Simulation summary

| crystal | space group | functional | ΔEf [eV/atom] |
|---|---|---|---|
| orthorhombic Sr2Mg3S5 | Cmc21 | r²SCAN | -1.96 |
| monoclinic Ag2ZnPtS4 | P2/c | r2SCAN+rVV10 | -0.32 |